{"formula": "alpha-GaGeTe", "xc": "r2SCAN+rVV10", "density [g/cm³]": 5.40, "energy above competing phases [meV/atom]": -3, "cohesive energy [eV/atom]": 3.48, "expt.": "density = 5.46 g/cm³ (rhombohedral, calculated from lattice parameters, X-ray)"}
{"formula": "tetragonal ReZn₄", "sg": "I4/m, tetragonal", "xc": "DFT (PBEsol)", "energy of formation [eV/atom]": 0.23}
{"formula": "M'-type LuO₄Ta", "xc": "r2SCAN meta-GGA", "theoretical least direct gap [eV]": 4.95}
{"formula": "Sc2Rh6C", "sg": "Fm-3m", "xc": "r2SCAN, from the optical spectrum", "plasma energy of the free electrons [eV]": 5.18}
{"formula": "monoclinic Cs₂Nb₂OSe₅", "sg": "P2₁, monoclinic", "xc": "r2SCAN+rVV10", "volume [Å³/atom]": 31.1}
{"formula": "Na3AuN4", "sg": "P4/mmm", "xc": "r2SCAN meta-GGA", "energy of formation [eV/atom]": -0.15}
{"formula": "Li2IrCu", "sg": "P-6m2", "xc": "r2SCAN meta-GGA", "resistivity at 300 K of a square wire 8 nm wide in r2SCAN [μΩ cm]": 11.9}
{"formula": "Ca2Ir2Ge", "sg": "Immm", "xc": "r2SCAN+rVV10", "volume [Å³/atom]": 20.2}